Formula  Space group  Method  Result
α′-InAg3  -  r2SCAN  plasma frequency 8.56 eV; rms Fermi velocity 13.4 ×10⁵ m/s; resistivity times mean free path 9.29 ×10⁻¹⁶ Ω m²
C13H13IO4S  #2  r2SCAN+rVV10  mean Bader basin volume (C) 9.5 Å³; mean Bader basin volume (H) 6.5 Å³; mean Bader basin volume (O) 16.0 Å³; mean Bader basin volume (S) 16.8 Å³; mean Bader basin volume (I) 44.4 Å³
cobalt monoboride  #62  r2SCAN  states at the Fermi level per eV per atom of its element (Co 3d) 0.20; states at the Fermi level per eV per atom of its element (B 2p) 0.026
RhRu2Sc3  #123  r2SCAN  bulk modulus 151 GPa
Li2Cr2PaO7  Cm  r2SCAN+U  hole mass (along b) 0.68 m_e; hole mass (along a) 4.7 m_e
InAg2Ca2  #127  r2SCAN  field gradient Vzz (In) 9.58 ×10²¹ V/m²; field gradient's asymmetry (In) 0.00; quadrupole coupling size (In) 179 MHz; highest NQR line (In) 29.8 MHz
ZrMgK2Se4  #10  r2SCAN+rVV10  electron density of states mass 1.2 m_e; effective density of conduction states at 300 K 3.3e+19 per cm³; distance to the next conduction band 1.05 eV; hole mass 0.90 m_e; hole density of states mass 2.1 m_e; effective density of valence states at 300 K 7.9e+19 per cm³
Pd9CrTe2  #123  r2SCAN  mean Bader basin volume (Cr) 11.2 Å³; mean Bader basin volume (Pd) 16.0 Å³; mean Bader basin volume (Te) 18.8 Å³